Formula  Functional  Remark  Result
thortveitite-type Sc₂Si₂O₇(110) with a Pd(001) overlayer  r2SCAN+rVV10  this method failed a lab check: a work of adhesion's change between two substrates  ideal work of separation 1.04 J/m^2; metal–substrate work of adhesion Wa (not exceeding 2σ_metal) 1.04 J/m^2; contact angle 120 °
TiSi-terminated Mn5Si3-type Ti₅Si₃(0001) with a Ti(0001) overlayer  r2SCAN+rVV10  -  ideal work of separation 4.43 J/m^2; metal–substrate work of adhesion Wa (not exceeding 2σ_metal) 4.43 J/m^2; interlayer distance at the interface 2.08 angstrom
CrB-type TaB(001) covered by rhombohedral Bi₃Se₄(0001)  r2SCAN+rVV10  -  ideal work of separation 2.01 J/m^2; minimum atom–atom distance between film and substrate 2.27 angstrom; ΔΦ (Bi₃Se₄ relative to TaB) 0.97 eV
F-43m CdS(110) on F-43m CdTe(110)  r2SCAN+rVV10  -  ideal work of separation 0.27 J/m^2; minimum atom–atom distance between film and substrate 2.54 angstrom; potential step due to the interface dipole 0.49 eV
cubic Si(110) covered by cubic DyH₂(111)  r2SCAN+rVV10  this method failed a lab check: work of separation  ideal work of separation 2.07 J/m^2
SnSe(010) [Cmcm] covered by cubic CdS(100)  r2SCAN+rVV10  -  ideal work of separation 0.47 J/m^2; minimum atom–atom distance between film and substrate 2.84 angstrom; potential step due to the interface dipole 0.48 eV
tetragonal AlInP₂(112) [zincblende (110)] covered by hexagonal Nb₂GaC(0001)  r2SCAN+rVV10  this method failed a lab check: work of separation  ideal work of separation 3.11 J/m^2
orthorhombic MgB₄(101) covered by cubic CdSe(110)  r2SCAN+rVV10  -  ideal work of separation 1.50 J/m^2; minimum atom–atom distance between film and substrate 2.07 angstrom; potential step due to the interface dipole 1.35 eV
M′-fergusonite-type YTaO₄(1̄11) with an Au(111) overlayer  r2SCAN+rVV10  this method failed a lab check: a work of adhesion's change between two substrates  ideal work of separation 0.59 J/m^2; metal–substrate work of adhesion Wa (not exceeding 2σ_metal) 0.59 J/m^2; contact angle 121 °
rhombohedral Sb(0001) covered by hexagonal Mn₅Ge₃(0001)  r2SCAN+rVV10  -  ideal work of separation 1.31 J/m^2; minimum atom–atom distance between film and substrate 2.74 angstrom; ΔΦ (Mn₅Ge₃ relative to Sb) -0.63 eV
rhombohedral Pt₃Te₄(0001) covered by α-Pa(101)  r2SCAN+rVV10  -  ideal work of separation 2.07 J/m^2; minimum atom–atom distance between film and substrate 2.97 angstrom; ΔΦ (Pa relative to Pt₃Te₄) -1.23 eV
tetragonal Bi₂O₂Se(112) covered by tetragonal BaAl₂Te₄(100)  r2SCAN+rVV10  -  ideal work of separation 0.25 J/m^2; minimum atom–atom distance between film and substrate 3.14 angstrom; potential step due to the interface dipole 0.28 eV